Relaxed structures from a DFT study of Ta(NtBu)(NEt2)3 adsorbed on fluorinated bixbyite In2O3(111), with 3.4 bridging F per nm²

They can include metastable forms and reference structures, such as a clean host or a free molecule. Learned potentials proposed many of the starting structures, and made any amorphous part.

A slab (C16F12H39In48N4O66Ta), relaxed in r2SCAN+rVV10 with the first 43 atoms held:
186
Lattice="14.3236 0 0 -7.1618 12.4046 0 0 0 33" pbc="T T F"
F 4.151 0.143 5.001
F 12.12 3.526 5
F 5.206 8.733 5
F -0.077 6.39 5.285
F 1.662 9.144 5.285
F -1.592 9.274 5.285
O 3.451 6.006 5.653
O -3.689 6.41 5.653
O 0.231 12.391 5.653
O 8.844 3.03 5.839
O 5.36 3.228 5.839
O 7.274 6.145 5.839
O 10.521 0.148 5.889
O 2.026 3.216 5.889
O 8.93 9.039 5.889
In -1.907 5.341 6.19
In 3.485 8.084 6.189
In -1.586 11.382 6.19
In 3.672 1.929 6.34
In 7.034 1.99 6.258
In 10.812 2.217 6.339
In 9.079 5.097 6.258
In 5.365 5.315 6.258
In 6.994 8.256 6.339
In -0.003 8.269 6.433
In 1.715 5.209 6.535
In -3.512 8.311 6.535
In 1.789 11.287 6.535
In 0.351 2.24 6.654
In -5.401 10.977 6.654
In 5.042 11.591 6.654
O 1.878 0.639 6.799
O 12.827 1.309 6.797
O 6.772 10.455 6.797
O -0.246 4.362 7.107
O 3.502 10.012 7.106
O -3.265 10.432 7.107
O 5.278 0.785 7.202
O 11.001 4.179 7.202
O 5.2 7.438 7.201
O -1.668 7.31 7.318
O 1.661 7.307 7.317
O -0.001 10.191 7.318
O 7.303 2.252 8.326
O 5.413 4.935 8.33
O 8.701 5.193 8.312
O 10.557 1.835 8.536
O 7.447 8.202 8.512
O 3.469 2.342 8.573
O 1.943 4.871 8.716
O -3.902 8.29 8.703
O 1.966 11.654 8.701
O 0.303 2.008 8.849
O -5.574 11.143 8.842
O 5.264 11.656 8.846
In 6.866 10.155 9.104
In 2.045 0.869 9.179
In 5.406 1.311 9.201
In 12.551 1.353 9.153
In 10.499 4.042 9.202
In 5.559 7.042 9.192
In 7.151 4.141 9.344
In -3.588 10.312 9.301
In 3.568 10.335 9.297
In 0.022 4.149 9.376
In 8.906 6.974 9.421
In 8.753 1.212 9.457
In 3.797 4.217 9.535
In 1.746 6.911 9.495
In -2.026 7.37 9.498
In 0.271 10.504 9.459
O 1.91 9.023 9.758
O -1.608 9.54 9.774
O -1.921 3.368 9.91
O -0.289 6.227 9.873
O 5.16 9.016 9.903
O -3.279 12.365 9.9
O 6.857 0.081 10.121
O 10.805 5.943 10.055
O 3.767 6.414 10.127
O 5.581 3.079 10.371
O 8.882 3.324 10.373
O 6.995 6.028 10.364
O 7.16 10.37 11.225
O 12.731 0.975 11.369
O 9.011 7.472 11.427
O 9.148 0.831 11.45
O 1.635 0.928 11.455
O 0.323 3.867 11.532
O -3.891 10.222 11.53
O 3.664 10.666 11.505
O 3.311 4.132 11.603
O 0.417 10.265 11.713
O 1.535 6.992 11.791
O -1.88 7.631 11.816
In 2.117 9.1 11.936
In -1.735 9.671 11.95
In -3.567 12.314 12.035
In -1.72 3.093 12.078
In 5.365 9.352 12.068
In 7.161 12.236 12.082
In 10.616 6.352 12.25
In 7.35 0.012 12.298
In -0.3 6.013 12.268
In 3.541 6.125 12.284
In 10.851 0.171 12.447
In 5.329 3.192 12.446
In 7.29 6.272 12.442
In 8.741 9.243 12.447
In 8.997 2.959 12.452
O -2.161 5.042 12.538
In 1.957 2.907 12.62
O 3.847 1.778 12.814
O 3.786 8.168 12.8
O -1.723 11.569 12.783
O 7.107 2.112 12.889
O 8.949 5.045 12.876
O 5.479 5.267 12.883
O 10.897 2.222 13.032
O 6.905 8.271 13.009
F 5.537 11.486 13.337
H 0.014 8.649 13.385
F -5.761 11.161 13.397
F 1.973 11.878 13.642
F -4.191 8.093 13.66
F 1.952 4.948 13.788
F -0.5 3.348 13.893
H 1.625 0.503 14.383
H 0.054 1.346 14.435
H 4.055 3.827 14.37
H -2.085 7.266 14.436
C 0.19 8.715 14.462
N -0.233 6.227 14.604
H 1.644 7.147 14.586
H 0.948 9.485 14.639
C 1.022 1.224 14.939
N 1.736 2.527 14.884
H -2.194 5.577 14.887
H -0.736 9.063 14.925
C 0.647 7.361 14.97
H 12.314 2.783 15.136
C -1.628 6.491 15.063
H 3.474 1.379 15.167
C 4.051 3.425 15.384
Ta 0.599 4.347 15.466
C 3.045 2.31 15.551
H 5.055 3.07 15.629
H 3.813 4.276 16.011
H 10.171 2.833 16.125
H 0.741 7.408 16.056
C 12.307 2.852 16.217
H 7.276 12.158 16.198
C 0.764 0.623 16.311
H 10.837 4.451 16.348
H 4.104 6.096 16.465
C -1.767 6.918 16.518
H 12.4 1.823 16.593
H 2.863 2.174 16.623
C 10.948 3.404 16.638
H 2.99 7.455 16.595
N -0.849 3.64 16.66
H -1.384 7.923 16.7
H 1.684 0.287 16.789
N 1.59 5.089 16.754
H -2.826 6.923 16.784
H 0.27 1.344 16.958
H -1.25 6.232 17.187
C 3.453 6.638 17.151
H 10.765 3.325 17.71
C 2.379 5.731 17.778
H 4.077 7.074 17.935
C -0.9 3.86 18.114
H 3.737 4.05 18.088
H 0.954 7.357 18.087
H -1.804 4.431 18.358
H -0.051 4.483 18.371
C 3.041 4.662 18.661
C 1.497 6.618 18.676
H 12.64 1.915 18.762
H 0.074 2.074 18.886
C -0.871 2.609 18.986
H 2.28 4.006 19.088
H 0.772 6.03 19.239
H 2.125 7.151 19.393
H 3.593 5.131 19.479
H -0.975 2.905 20.032

A slab (C16F12H39In48N4O66Ta), relaxed in r2SCAN+rVV10 with the first 43 atoms held:
186
Lattice="14.3236 0 0 -7.1618 12.4046 0 0 0 33" pbc="T T F"
F 4.151 0.143 5.001
F 12.12 3.526 5
F 5.206 8.733 5
F -0.077 6.39 5.285
F 1.662 9.144 5.285
F -1.592 9.274 5.285
O 3.451 6.006 5.653
O -3.689 6.41 5.653
O 0.231 12.391 5.653
O 8.844 3.03 5.839
O 5.36 3.228 5.839
O 7.274 6.145 5.839
O 10.521 0.148 5.889
O 2.026 3.216 5.889
O 8.93 9.039 5.889
In -1.907 5.341 6.19
In 3.485 8.084 6.189
In -1.586 11.382 6.19
In 3.672 1.929 6.34
In 7.034 1.99 6.258
In 10.812 2.217 6.339
In 9.079 5.097 6.258
In 5.365 5.315 6.258
In 6.994 8.256 6.339
In -0.003 8.269 6.433
In 1.715 5.209 6.535
In -3.512 8.311 6.535
In 1.789 11.287 6.535
In 0.351 2.24 6.654
In -5.401 10.977 6.654
In 5.042 11.591 6.654
O 1.878 0.639 6.799
O 12.827 1.309 6.797
O 6.772 10.455 6.797
O -0.246 4.362 7.107
O 3.502 10.012 7.106
O -3.265 10.432 7.107
O 5.278 0.785 7.202
O 11.001 4.179 7.202
O 5.2 7.438 7.201
O -1.668 7.31 7.318
O 1.661 7.307 7.317
O -0.001 10.191 7.318
O 7.282 2.262 8.339
O 5.406 4.945 8.347
O 8.713 5.203 8.326
O 10.538 1.845 8.531
O 7.449 8.212 8.524
O 3.476 2.365 8.582
O 1.947 4.869 8.732
O -3.908 8.282 8.703
O 1.958 11.652 8.703
O 0.291 2.017 8.828
O -5.557 11.127 8.825
O 5.264 11.654 8.824
In 2.064 0.857 9.124
In 12.531 1.353 9.14
In 6.88 10.175 9.121
In 5.399 1.314 9.213
In 10.48 4.049 9.204
In 5.542 7.055 9.213
In -0.004 4.136 9.297
In -3.577 10.318 9.3
In 3.572 10.347 9.295
In 7.131 4.148 9.367
In 8.74 1.214 9.46
In 1.82 6.908 9.495
In 8.897 6.981 9.452
In -2.053 7.391 9.462
In 0.267 10.498 9.463
In 3.804 4.247 9.602
O -0.278 6.253 9.785
O 1.895 9.017 9.771
O -1.6 9.523 9.785
O -1.939 3.392 9.917
O 5.18 9.045 9.899
O -3.255 12.352 9.907
O 6.862 0.063 10.124
O 10.851 5.931 10.117
O 3.777 6.414 10.207
O 5.543 3.076 10.416
O 8.864 3.337 10.377
O 7.011 6.049 10.366
O 1.649 0.901 11.258
O 12.641 0.946 11.279
O 7.183 10.454 11.266
O 9.12 0.859 11.461
O 0.25 3.892 11.477
O 9.047 7.475 11.459
O -3.873 10.188 11.51
O 3.627 10.692 11.47
O 3.272 4.18 11.689
O -1.856 7.616 11.829
O 0.387 10.223 11.795
In -0.34 6.014 11.945
O 1.504 6.964 11.877
In 2.122 9.103 11.933
In -1.74 9.674 11.967
In -1.707 3.046 12.076
In 5.398 9.423 12.053
In -3.64 12.294 12.059
In 7.141 12.362 12.132
In 7.332 0.012 12.311
In -3.656 6.34 12.307
In 10.838 0.184 12.419
In 1.865 2.789 12.364
In 7.333 6.289 12.439
In 8.968 2.958 12.452
In 5.244 3.171 12.509
In 8.758 9.284 12.451
In 3.555 6.121 12.578
O -2.008 5.045 12.734
O 3.839 8.224 12.706
O -1.76 11.595 12.772
O 3.686 1.784 12.902
O 7.067 2.113 12.865
O 9.003 5.049 12.884
O 5.554 5.227 12.866
O 10.901 2.251 13.015
O 6.938 8.305 13.01
F 0.041 1.784 13.297
F -5.572 11.379 13.319
F 5.497 11.475 13.311
F 1.966 11.901 13.636
F -4.123 8.125 13.651
F 1.582 4.173 13.959
H 1.039 6.557 14.185
H 2.392 8.837 14.339
H 5.351 1.629 14.694
H 0.665 8.801 14.816
H -1.111 3.162 14.92
H -0.537 4.809 14.878
H 5.768 5.916 14.925
N 2.976 6.19 14.891
H 3.046 0.725 15.032
C 1.669 6.896 15.008
C 1.665 8.424 15.042
H 4.247 7.867 15.134
C -0.798 3.998 15.561
H 11.522 4.744 15.727
C 4.013 6.935 15.658
C 5.512 1.823 15.754
H 0.229 0.939 15.889
H 6.057 2.762 15.875
C 5.295 6.157 15.876
H 1.148 6.583 15.937
Ta 2.229 4.369 15.977
H 1.95 8.822 16.016
C 3.324 0.654 16.084
H 6.132 1.01 16.141
N 3.456 3.083 16.125
H -3.27 12.137 16.236
H 12.915 1.423 16.332
N 0.389 3.626 16.319
C -1.996 4.436 16.396
H 5.111 5.213 16.392
C 4.163 1.876 16.477
H 5.984 6.756 16.473
H 3.589 7.201 16.634
H 2.413 0.603 16.683
C -0.396 1.286 16.714
H 11.947 3.626 17.021
H -1.747 5.277 17.047
C 0.167 2.576 17.305
H 13.893 0.506 17.478
H 0.378 5.829 17.735
H 1.124 2.37 17.792
N 2.36 5.192 17.82
C 4.411 1.84 17.992
H 1.794 7.914 18.027
H -0.506 2.938 18.097
H 4.287 4.563 18.206
H 4.844 0.878 18.275
H 5.105 2.625 18.296
C 1.213 5.86 18.437
H 3.474 1.972 18.535
C 3.524 5.158 18.701
H 3.948 6.168 18.817
C 1.459 7.303 18.867
H 0.877 5.282 19.309
H 0.536 7.739 19.256
H 2.214 7.374 19.65
H 2.754 3.61 20.01
C 3.256 4.577 20.086
H 4.203 4.427 20.609
H 2.64 5.232 20.704

A slab (C16F12H39In48N4O66Ta), relaxed in r2SCAN+rVV10 with the first 43 atoms held:
186
Lattice="14.3236 0 0 -7.1618 12.4046 0 0 0 33" pbc="T T F"
F 4.151 0.143 5.001
F 12.12 3.526 5
F 5.206 8.733 5
F -0.077 6.39 5.285
F 1.662 9.144 5.285
F -1.592 9.274 5.285
O 3.451 6.006 5.653
O -3.689 6.41 5.653
O 0.231 12.391 5.653
O 8.844 3.03 5.839
O 5.36 3.228 5.839
O 7.274 6.145 5.839
O 10.521 0.148 5.889
O 2.026 3.216 5.889
O 8.93 9.039 5.889
In -1.907 5.341 6.19
In 3.485 8.084 6.189
In -1.586 11.382 6.19
In 3.672 1.929 6.34
In 7.034 1.99 6.258
In 10.812 2.217 6.339
In 9.079 5.097 6.258
In 5.365 5.315 6.258
In 6.994 8.256 6.339
In -0.003 8.269 6.433
In 1.715 5.209 6.535
In -3.512 8.311 6.535
In 1.789 11.287 6.535
In 0.351 2.24 6.654
In -5.401 10.977 6.654
In 5.042 11.591 6.654
O 1.878 0.639 6.799
O 12.827 1.309 6.797
O 6.772 10.455 6.797
O -0.246 4.362 7.107
O 3.502 10.012 7.106
O -3.265 10.432 7.107
O 5.278 0.785 7.202
O 11.001 4.179 7.202
O 5.2 7.438 7.201
O -1.668 7.31 7.318
O 1.661 7.307 7.317
O -0.001 10.191 7.318
O 7.282 2.262 8.339
O 5.406 4.945 8.347
O 8.713 5.203 8.326
O 10.537 1.845 8.531
O 7.448 8.212 8.524
O 3.476 2.365 8.582
O 1.947 4.869 8.732
O -3.908 8.282 8.703
O 1.958 11.652 8.704
O 0.291 2.017 8.828
O -5.558 11.127 8.825
O 5.264 11.654 8.824
In 2.063 0.857 9.124
In 12.53 1.353 9.139
In 6.88 10.175 9.121
In 5.399 1.314 9.212
In 10.48 4.05 9.204
In 5.542 7.055 9.213
In -0.004 4.136 9.297
In -3.577 10.318 9.3
In 3.571 10.347 9.296
In 7.131 4.149 9.367
In 8.739 1.214 9.46
In 1.819 6.908 9.495
In 8.897 6.981 9.452
In -2.054 7.391 9.462
In 0.267 10.498 9.463
In 3.804 4.247 9.602
O -0.279 6.254 9.785
O 1.894 9.017 9.771
O -1.6 9.524 9.785
O -1.94 3.392 9.917
O 5.18 9.045 9.9
O -3.255 12.352 9.908
O 6.862 0.063 10.125
O 10.85 5.931 10.117
O 3.777 6.414 10.207
O 5.543 3.076 10.415
O 8.864 3.337 10.377
O 7.011 6.049 10.366
O 1.648 0.901 11.258
O 12.639 0.946 11.279
O 7.182 10.454 11.266
O 9.12 0.859 11.461
O 0.248 3.893 11.475
O 9.046 7.476 11.46
O -3.874 10.189 11.511
O 3.626 10.692 11.47
O 3.271 4.18 11.689
O -1.857 7.617 11.83
O 0.387 10.223 11.797
In -0.34 6.013 11.945
O 1.504 6.964 11.877
In 2.122 9.102 11.934
In -1.741 9.674 11.967
In -1.708 3.047 12.076
In 5.398 9.423 12.053
In -3.641 12.294 12.059
In 7.14 12.362 12.131
In 7.332 0.012 12.311
In -3.657 6.34 12.307
In 10.837 0.184 12.42
In 1.862 2.79 12.362
In 7.331 6.289 12.44
In 8.968 2.958 12.452
In 5.244 3.17 12.508
In 8.757 9.285 12.452
In 3.553 6.12 12.577
O -2.01 5.045 12.733
O 3.839 8.222 12.706
O -1.761 11.596 12.771
O 3.683 1.785 12.903
O 7.066 2.113 12.866
O 9.002 5.049 12.885
O 5.553 5.226 12.866
O 10.9 2.251 13.016
O 6.937 8.305 13.011
F 0.04 1.785 13.294
F -5.572 11.38 13.319
F 5.496 11.475 13.312
F 1.966 11.902 13.637
F -4.124 8.125 13.652
F 1.569 4.18 13.952
H 1.043 6.582 14.177
H 2.418 8.845 14.349
H 5.326 1.643 14.685
H 0.69 8.824 14.826
H -1.124 3.187 14.884
H -0.556 4.837 14.893
H 5.745 5.843 14.94
N 2.972 6.186 14.891
H 3.033 0.727 15.049
C 1.673 6.908 15.006
C 1.686 8.435 15.05
H 4.271 7.843 15.131
C -0.818 4.005 15.551
C 5.497 1.85 15.741
H 11.501 4.745 15.726
C 4.018 6.918 15.66
H 0.248 0.926 15.833
H 6.029 2.798 15.846
C 5.284 6.118 15.888
H 1.143 6.595 15.929
Ta 2.206 4.37 15.975
H 1.975 8.823 16.026
C 3.328 0.655 16.096
H 6.135 1.051 16.126
N 3.43 3.085 16.135
H 12.92 1.4 16.236
H -3.251 12.146 16.236
N 0.367 3.616 16.304
C -2.023 4.413 16.391
H 5.084 5.193 16.43
C 4.156 1.887 16.48
H 5.991 6.718 16.465
C -0.4 1.261 16.644
H 3.596 7.197 16.633
H 2.428 0.59 16.71
H 11.915 3.581 16.982
H -1.779 5.23 17.074
C 0.143 2.545 17.266
H 13.869 0.472 17.397
H 0.347 5.865 17.687
H 1.096 2.338 17.761
N 2.319 5.201 17.814
C 4.423 1.853 17.992
H 1.791 7.924 18.036
H -0.543 2.885 18.056
H 4.232 4.556 18.236
H 4.87 0.896 18.268
H 5.112 2.646 18.288
C 1.165 5.877 18.41
H 3.492 1.975 18.547
C 3.462 5.149 18.721
H 3.888 6.155 18.859
C 1.419 7.312 18.86
H 0.491 7.759 19.222
H 0.799 5.295 19.267
H 2.149 7.365 19.668
H 2.646 3.592 19.989
C 3.157 4.551 20.091
H 4.089 4.383 20.634
H 2.534 5.204 20.704

A slab (C16F12H39In48N4O66Ta), relaxed in r2SCAN+rVV10 with the first 43 atoms held:
186
Lattice="14.3236 0 0 -7.1618 12.4046 0 0 0 33" pbc="T T F"
F 4.151 0.143 5.001
F 12.12 3.526 5
F 5.206 8.733 5
F -0.077 6.39 5.285
F 1.662 9.144 5.285
F -1.592 9.274 5.285
O 3.451 6.006 5.653
O -3.689 6.41 5.653
O 0.231 12.391 5.653
O 8.844 3.03 5.839
O 5.36 3.228 5.839
O 7.274 6.145 5.839
O 10.521 0.148 5.889
O 2.026 3.216 5.889
O 8.93 9.039 5.889
In -1.907 5.341 6.19
In 3.485 8.084 6.189
In -1.586 11.382 6.19
In 3.672 1.929 6.34
In 7.034 1.99 6.258
In 10.812 2.217 6.339
In 9.079 5.097 6.258
In 5.365 5.315 6.258
In 6.994 8.256 6.339
In -0.003 8.269 6.433
In 1.715 5.209 6.535
In -3.512 8.311 6.535
In 1.789 11.287 6.535
In 0.351 2.24 6.654
In -5.401 10.977 6.654
In 5.042 11.591 6.654
O 1.878 0.639 6.799
O 12.827 1.309 6.797
O 6.772 10.455 6.797
O -0.246 4.362 7.107
O 3.502 10.012 7.106
O -3.265 10.432 7.107
O 5.278 0.785 7.202
O 11.001 4.179 7.202
O 5.2 7.438 7.201
O -1.668 7.31 7.318
O 1.661 7.307 7.317
O -0.001 10.191 7.318
O 7.311 2.254 8.325
O 5.445 4.947 8.329
O 8.713 5.212 8.326
O 10.555 1.845 8.533
O 3.478 2.339 8.537
O 7.443 8.219 8.536
O 1.934 4.873 8.709
O -3.914 8.292 8.709
O 1.973 11.642 8.708
O 0.294 2.021 8.837
O -5.56 11.137 8.837
O 5.259 11.649 8.837
In 2.059 0.866 9.154
In 5.419 1.292 9.204
In 12.539 1.351 9.152
In 10.493 4.049 9.204
In 5.56 7.064 9.207
In 6.878 10.184 9.152
In 0.001 4.139 9.312
In -3.578 10.332 9.314
In 3.571 10.333 9.319
In 7.157 4.138 9.366
In 8.756 1.206 9.453
In 3.821 4.215 9.466
In 1.784 6.922 9.473
In 8.895 6.984 9.46
In -2.064 7.399 9.472
In 0.276 10.49 9.474
O -0.293 6.248 9.789
O 1.901 9.018 9.804
O -1.606 9.542 9.789
O -1.927 3.396 9.931
O 5.18 9.038 9.931
O -3.26 12.374 9.931
O 6.881 0.061 10.113
O 10.831 5.929 10.116
O 3.761 6.414 10.129
O 5.594 3.045 10.379
O 8.884 3.332 10.376
O 6.991 6.034 10.383
O 1.669 0.961 11.306
O 12.659 0.962 11.299
O 7.162 10.476 11.299
O 9.139 0.851 11.451
O 0.254 3.929 11.524
O 3.33 4.068 11.473
O 9.02 7.483 11.465
O -3.884 10.223 11.531
O 3.63 10.657 11.534
O 1.488 6.964 11.838
O -1.895 7.62 11.781
O 0.384 10.242 11.784
In -0.358 6.037 11.973
In 2.105 9.081 12.004
In -1.752 9.69 11.981
In -1.706 3.061 12.095
In 5.366 9.389 12.097
In -3.653 12.354 12.091
In 7.16 12.401 12.168
In 7.341 0.018 12.297
In 3.505 6.041 12.322
In 10.64 6.341 12.299
In 10.85 0.188 12.436
In 8.742 9.299 12.442
In 1.895 2.919 12.451
In 8.967 2.958 12.45
In 5.237 3.163 12.455
In 7.277 6.282 12.462
O -2.028 5.054 12.749
O 3.812 8.108 12.746
O -1.765 11.641 12.749
O 7.059 2.119 12.861
O 8.961 5.053 12.88
O 5.467 5.228 12.887
O 3.67 1.835 13.031
O 10.896 2.26 13.014
O 6.927 8.306 13.024
F 0.07 1.877 13.342
F -5.589 11.397 13.348
F 5.5 11.526 13.342
F -4.122 8.14 13.643
F 2.184 4.741 13.659
H -0.315 8.544 13.715
F 1.955 11.988 13.657
H 1.709 9.485 14.227
H -1.776 9.085 14.609
H -1.585 6.629 14.664
C -0.772 8.647 14.724
H -3.739 10.639 14.972
H 6.588 0.308 15.173
H 6.253 2.737 15.211
H -2.397 11.731 15.174
H 2.797 0.681 15.312
C -0.941 7.241 15.303
C 1.462 9.263 15.305
H 0.021 6.733 15.409
H 1.694 8.197 15.434
N 0.064 9.537 15.496
H 8.051 1.125 15.64
C -3.245 11.287 15.714
H 3.426 9.864 15.93
H 2.231 11.171 15.931
C 7.035 0.896 15.988
H -5.298 9.46 16.144
C 2.386 10.115 16.148
C -4.2 12.395 16.142
C 6.241 2.186 16.152
H -1.407 7.304 16.288
H -4.098 8.177 16.266
H 5.206 1.981 16.429
H -5.169 11.998 16.448
C -4.668 8.907 16.844
N -2.724 10.47 16.809
H 6.679 2.833 16.914
H 3.384 0.552 16.978
Ta -0.768 10.605 17.047
N 7.092 0.056 17.186
H 2.207 9.939 17.212
H 9.21 1.933 17.389
H 8.993 8.373 17.527
C -3.743 9.826 17.633
H 9.754 0.316 17.852
C 9.124 1.156 18.151
H -4.34 10.587 18.153
C 7.683 0.703 18.356
H -3.219 9.258 18.401
H 0.281 7.238 18.484
N -0.395 9.818 18.595
H 7.072 1.565 18.659
H 1.762 8.186 18.678
H 9.52 1.566 19.083
C 0.866 7.83 19.19
H 0.475 12.39 19.174
C 0.034 9.013 19.703
H -1.791 7.846 19.792
H 1.174 7.184 20.015
H 1.748 10.274 20.122
C -1.197 8.485 20.449
C 0.882 9.87 20.65
H -1.822 9.315 20.781
H 0.293 10.704 21.035
H -0.9 7.899 21.322
H 1.237 9.277 21.496

The free adsorbate (C16H39N4Ta), relaxed in r2SCAN+rVV10:
60
C16H39N4Ta
Ta -0.08 -0.027 -0.025
C 2.346 0.242 3.127
C 2.104 1.216 1.968
C 1.547 2.537 2.512
C 3.422 1.477 1.23
N 1.155 0.641 1.061
H 1.411 0.045 3.655
H 3.068 0.651 3.838
H 2.73 -0.707 2.747
H 2.249 2.999 3.211
H 0.603 2.362 3.031
H 1.361 3.234 1.693
H 3.256 2.158 0.393
H 3.825 0.542 0.835
H 4.164 1.92 1.899
C -1.232 -1.977 3.283
C -1.696 -0.74 2.522
N -1.532 -0.841 1.078
C -2.389 -1.821 0.419
C -3.881 -1.514 0.507
H -0.186 -2.189 3.051
H -1.823 -2.859 3.031
H -1.322 -1.819 4.36
H -1.119 0.124 2.855
H -2.744 -0.526 2.771
H -2.198 -2.833 0.803
H -2.107 -1.862 -0.642
H -4.242 -1.574 1.535
H -4.451 -2.233 -0.084
H -4.092 -0.511 0.134
C -3.185 2.168 -0.87
C -2.168 1.349 -1.658
N -0.811 1.462 -1.138
C -0.121 2.684 -1.529
C 0.527 2.577 -2.906
H -3.197 1.84 0.171
H -4.189 2.053 -1.286
H -2.936 3.23 -0.887
H -2.194 1.637 -2.719
H -2.479 0.295 -1.635
H -0.816 3.535 -1.513
H 0.649 2.896 -0.783
H -0.212 2.355 -3.678
H 1.024 3.512 -3.179
H 1.269 1.776 -2.909
C 3.178 -0.929 -1.955
C 2.243 -1.781 -1.102
N 0.848 -1.364 -1.185
C 0.162 -1.782 -2.404
C -0.152 -3.274 -2.464
H 4.21 -1.276 -1.862
H 3.133 0.111 -1.628
H 2.91 -0.968 -3.012
H 2.551 -1.714 -0.057
H 2.34 -2.835 -1.389
H -0.778 -1.218 -2.486
H 0.741 -1.492 -3.293
H -0.706 -3.513 -3.374
H 0.759 -3.874 -2.465
H -0.75 -3.576 -1.602
